Simulation summary

Q: What does DFT (r2SCAN) give for monoclinic In6N2P3As [Cm]?
A: The formation energy from the elements is -0.17 eV per atom.

Task: estimate the rev-vdW-DF2 result for orthorhombic ZrNiAs [Cmcm] (biaxial ε∥ = -0.8%, (001) plane).
Answer: density of states within about 0.2 eV of the Fermi energy 0.816 states/eV per atom, strain energy 1.211 meV atom⁻¹ and mean biaxial stress (tension positive) -1.387 GPa

Task: estimate the DFT (r2SCAN) result for hexagonal CaMgGe [P-62m] (uniaxial strain ∥ [0001]: +2.4%).
Answer: spectral reflectance at 589 nm 57.97 %, 589 nm refractive index 4.704, k (589 nm) 3.497, 193 nm refractive index 0.858 and k (193 nm) 1.927

Task: estimate the DFT (r2SCAN) result for monoclinic Ba4CoAu [C2/m] (constrained to the Ba4PtAu lattice) (remark: doubtful: the average over energy may be far from the value at the Fermi level itself, and can even change the other way).
Answer: density of states within about 0.2 eV of the Fermi energy 0.717 states/eV per atom

Q: What does GLLB-SC give for SrS3 [Aea2] (+2.4% biaxial strain in the (001) plane)?
A: The electron effective mass is 0.87 m_e.

Q: What does DFT-PBEsol give for cubic Ba2IrZnO6 [Fm-3m]?
A: The magnetic moment per atom is 0.27 μ_B/atom.

Q: What does hybrid DFT (HSE06) give for Na2HgSnS2Te2 [Fmm2] (+1.5% uniaxial strain along [001])?
A: The calculated bandgap energy is 0.68 eV.

Task: estimate the DFT (r2SCAN) result for orthorhombic Zr2WRu3Si3 [Amm2] (biaxial ε∥ = -3%, (001) plane).
Answer: a-axis lattice constant 3.621 Å, b-axis length 10.64 Å, c-axis lattice parameter 6.852 Å, density 9.476 g/cm³, mean nearest-neighbour distance 2.498 Å and shortest Si nearest-neighbour distance 2.347 Å